DFT results

Formula; Symmetry; System; Method; Result
KVF2Cl2; P4/mmm, tetragonal; -; PBEsol; "density of states within about 0.2 eV of the Fermi level 0.511 states/eV per atom; spin polarisation near the Fermi level 100 %; largest spin moment on one atom 1.473 μB"
BeHg4Se5; I-4; -0.8% biaxial strain in the (100) plane; SOGGA; volume 25.5 Å³/atom
Hf2TlC MAX phase; -; -1.5% uniaxial strain along [0001]; PBEsol; "density of states within about 0.2 eV of the Fermi level 0.252 states/eV per atom; energy relative to the unstrained cell 3.465 meV/atom; uniaxial stress, positive in tension -3.701 GPa"
PtNb2S6; C2/m, monoclinic; at 4.5 GPa; TM; density of states within about 0.2 eV of the Fermi level 0.151 states/eV per atom
NbW4Co5; P4/mmm, tetragonal; -; BLYP; formation energy 0.19 eV/atom
Ba3Sn2O7; Cmmm, orthorhombic; -; MACE-MPA-0 (machine-learned potential); lowest optical phonon at the zone centre (negative if imaginary) 31.58 cm⁻¹
BaGaP2O8; C2/m; -; r2SCAN; density of states within about 0.4 eV of the Fermi level 0.685 states/eV per atom
W2GeSn3; Cm; +6.75% shear strain between [010] and [001]; r2SCAN; "mean distance to the nearest neighbour 2.731 Å; shortest distance from Ge to its first shell of neighbours 2.654 Å; longest distance from Ge to its first shell of neighbours 3.064 Å"